DFT results

* α-cristobalite SiO2(101) with 4.9 single Si-OH groups per nm², reaction O-GaEt2* + NH3 → O-GaEt(NH2)* + C2H6 (co-reactant's ligand exchange; following O-H* + GaEt3 → O-GaEt2* + C2H6; the grafted Ga is bonded to one O and one OH of the surface), surface supercell of 1.63 nm²: r2SCAN+rVV10 net Bader charge of the reacting O atom at the saddle point -1.53 e, net Bader charge of the reacting Ga atom at the saddle point 1.61 e, net Bader charge of the reacting C atom at the saddle point -0.41 e, net Bader charge of the reacting N atom at the saddle point -1.20 e
* gas-phase ion-pair formation e⁻ + SiH3(tBu) → SiH2(tBu)⁺ + H⁻ + e⁻: ωB97M-V//ωB97X-D3(BJ) (remark: not checked against measurements) thermochemical threshold at 0 K 9.94 eV
* AuAl2 (space group Fm-3m), fluorite-type structure, in tension along [110], other stresses relaxed: DFT (r2SCAN) lateral strain ε_lat normal to the plane containing the load axis and [001] at 1% longitudinal tensile strain -0.1 %, lateral strain ε_lat normal to the plane containing the load axis and [001] at 2.5% longitudinal tensile strain -0.2 %, lateral strain ε_lat normal to the plane containing the load axis and [001] at 5% longitudinal tensile strain -0.4 %, lateral strain ε_lat normal to the plane containing the load axis and [001] at 7.5% longitudinal tensile strain -0.5 %, lateral strain ε_lat normal to the plane containing the load axis and [001] at 10% longitudinal tensile strain -0.5 %, lateral strain ε_lat normal to the plane containing the load axis and [001] at 12.5% longitudinal tensile strain -0.6 %
* m-HfO2, Mo in an interstitial position, charge +3, spin 1/2, about C1 symmetry, nucleus: O with 1 Mo at 2.04 Å and 3 Hf at 2.17 to 2.18 Å, 2.04 Å from the atom with the most spin: hybrid DFT (HSE06) principal component of A(¹⁷O) with the smallest absolute value 4.32 MHz, ¹⁷O A-tensor eigenvalue of intermediate magnitude 8.71 MHz, principal component of A(¹⁷O) with the largest absolute value -17.4 MHz, core-polarization contribution to the ¹⁷O isotropic hyperfine coupling constant 4.09 MHz
* Al3Ti (space group I4/mmm), free-standing 0.79 nm thick (101) film, D022 structure, 9 atomic layers, both faces Al-terminated and cut 0.87 Å above the next Al layer, 300 K, current along [1-1-1]: PBEsol on rescaled r2SCAN geometries (remark: not checked against measurements) Sharvin conductance per unit width with E_F shifted by -0.2 eV 5.09 G₀/nm, Sharvin conductance per unit width with E_F shifted by -0.1 eV 4.48 G₀/nm, Sharvin conductance per unit width with E_F shifted by +0.1 eV 3.78 G₀/nm, Sharvin conductance per unit width with E_F shifted by +0.2 eV 3.01 G₀/nm
* tetragonal (P42/nmc) ZrO2 co-doped with 6.25 at.% In and 6.25 at.% Ta (cation basis), fully relaxed, single Zr28In2Ta2O64 SQS: r2SCAN+rVV10 (remark: this method missed its lab check) mean static k value at fixed strain 57.4, smallest principal component of the clamped static dielectric tensor 18.1, middle principal static relative permittivity at fixed strain 75.9, greatest principal value of the static relative permittivity tensor at zero strain change 78.1
* amorphous InGaZnO4, In atom (bonded to 6 O; 3.57 Å from the defect) at an O vacancy holding one H (charge -1; as H on metal; the missing O was bonded to 1 In and 3 Ga; nearest metals Ga at 2.0 Å, Ga at 2.2 Å, Ga at 2.5 Å, In at 2.5 Å and In at 2.9 Å): HSE06 on r2SCAN geometries (remark: such values missed their lab check, which had only other elements; a learned potential made the glass; metals trap two of the electrons, and in HSE06 such forms are almost never as stable as charge +1) ¹¹⁵In nuclear quadrupole coupling constant (C_Q) 220 MHz
* rhombohedral MoS2, Al atom occupying a Mo lattice site: DD-RSH-CAM (remark: this method missed its lab check) highest thermodynamically stable charge state 0.00 e
* InMe3 adsorbed on bare rutile SnO2(110), coverage 0.78 per nm², reacted: split into InC2H6 (on O) and CH3 (on O), 1 In-C bond opened: rev-vdW-DF2//r2SCAN+rVV10 (remark: not checked against measurements; electrons probably enter the slab's conduction band, so it's sensitive to the cell and method; depends on the slab's thickness) reactive adsorption energy relative to the gas-phase molecule (negative = exothermic) -3.52 eV
* the reaction AlH(CH3)2Br* → AlH(CH3)Br* + CH3* on Al-terminated γ-TiAl(110): r2SCAN+rVV10//rev-vdW-DF2 (remark: the same calculation in rev-vdW-DF2 missed its lab check; a bond is so stretched that an adsorbate may be little more than its pieces; the slab's lower magnetic state isn't used; further bonds break past the saddle) forward barrier E_a,fwd, referenced to the adsorbed reactant 0.40 eV
* gaseous Mo(C6H6)(CO)2⁻, doublet, anion of: (benzene)dicarbonylmolybdenum: ωB97X-D3(BJ) Mo Hirshfeld charge 0.19 e, Hirshfeld charge on the benzene ligand -0.53 e, Hirshfeld charge q(CO) of each carbonyl ligand -0.33 e, net Hirshfeld spin population at the Mo site 0.51, Hirshfeld spin population on the benzene ligand 0.13, Hirshfeld spin population on each CO ligand 0.18
* Si3N4, primary Si recoil, β-Si3N4 lattice, 182 atoms, T = 0 K, one run, 35.7 eV primary knock-on atom with 4 bonds to N, launched about 3° off [10-10] at 51° to the vector to a bonded neighbour, aimed to miss the Si atom 2.8 Å ahead by 1.1 Å: r2SCAN molecular dynamics time at which the potential energy reaches its maximum 57.4 fs, displacement of the primary knock-on atom from its lattice site at maximum potential energy 3.25 Å, minimum N–N distance reached in the cell 2.18 Å, shortest N-Si interatomic distance in the supercell during the trajectory 1.41 Å, minimum Si–Si distance reached in the cell 1.73 Å